Calculated properties

When P-3m1 MgBe2N2(10-11) on R-3c AlF3(10-14) is calculated with r²SCAN+rVV10 with HSE06 band edges, the VBO (film relative to the substrate) is 5.69 eV and the CBO (film relative to the substrate) is 0.369 eV.

When cubic Si (100) with a cubic SrS (100) overlayer is calculated with r²SCAN+rVV10 with HSE06 band edges, the VBO (film relative to the substrate) is -2.07 eV and the CBO (film relative to the substrate) is 0.229 eV.

We ran r²SCAN+rVV10 with HSE06 band edges on cubic SiC2N4 (110) with a cubic LaAlO3 (110) overlayer and found that its VBO (film relative to the substrate) is -0.111 eV and its CBO (film relative to the substrate) is -0.805 eV.

When monoclinic Nb2O5 (001) with a cubic Ar (111) overlayer is calculated with r²SCAN+rVV10 with HSE06 band edges, the VBO (film relative to the substrate) is -2.04 eV and the CBO (film relative to the substrate) is 4.27 eV.

We ran r²SCAN+rVV10 with HSE06 band edges on half-Heusler ThNiSn (110) with a cubic LiBr (110) overlayer and found that its VBO (film relative to the substrate) is -4.06 eV and its CBO (film relative to the substrate) is 1.84 eV.

When R-3m Bi2Se3(0001) on F-43m GaAs(110), fit 3 is calculated with r²SCAN+rVV10 with HSE06 band edges, the VBO (film relative to the substrate) is -0.584 eV and the CBO (film relative to the substrate) is -1.67 eV.

When cubic NaBr (100) with a cubic AgBr (100) overlayer is calculated with r²SCAN+rVV10 with HSE06 band edges, the VBO (film relative to the substrate) is 1.62 eV and the CBO (film relative to the substrate) is -1.78 eV.

When F-43m GaAs(111)A on R3m InSe(0001), fit 2 is calculated with r²SCAN+rVV10 with HSE06 band edges, the VBO (film relative to the substrate) is 1.30 eV and the CBO (film relative to the substrate) is 1.49 eV.

We ran r²SCAN+rVV10 with HSE06 band edges on cubic SrF2 (111) with an orthorhombic ZrGeTe4 (010) overlayer, lattice match 2 and found that its VBO (film relative to the substrate) is 4.64 eV and its CBO (film relative to the substrate) is -3.79 eV.

When orthorhombic SnS (100) with a SnSe (100) (Pnma) overlayer is calculated with r²SCAN+rVV10 with HSE06 band edges, the VBO (film relative to the substrate) is 0.0727 eV and the CBO (film relative to the substrate) is -0.173 eV.

When orthorhombic MgTe2O5 (001) with a cubic SrZrO3 (110) overlayer is calculated with r²SCAN+rVV10 with HSE06 band edges, the VBO (film relative to the substrate) is -1.94 eV and the CBO (film relative to the substrate) is -0.358 eV.

When orthorhombic BeSiN2 (010) with a cubic K2PdCl6 (100) overlayer is calculated with r²SCAN+rVV10 with HSE06 band edges, the VBO (film relative to the substrate) is -0.594 eV and the CBO (film relative to the substrate) is -4.96 eV.

When R-3 CaSnF6(01-12) on Fm-3m Xe(111) is calculated with r²SCAN+rVV10 with HSE06 band edges, the VBO (film relative to the substrate) is -3.47 eV and the CBO (film relative to the substrate) is -2.47 eV.

When monoclinic Cu2GeSe3 (010) with a tetragonal LaOF (100) overlayer is calculated with r²SCAN+rVV10 with HSE06 band edges, the VBO (film relative to the substrate) is -3.36 eV and the CBO (film relative to the substrate) is 2.55 eV.

We ran r²SCAN+rVV10 with HSE06 band edges on tetragonal BaCu2O2 (100) with a cubic K2PtCl6 (111) overlayer and found that its VBO (film relative to the substrate) is -1.62 eV and its CBO (film relative to the substrate) is -1.28 eV.

When tetragonal AgInS2 (110) with a tetragonal AgAuF4 (110) overlayer is calculated with r²SCAN+rVV10 with HSE06 band edges, the VBO (film relative to the substrate) is -1.17 eV and the CBO (film relative to the substrate) is -0.327 eV.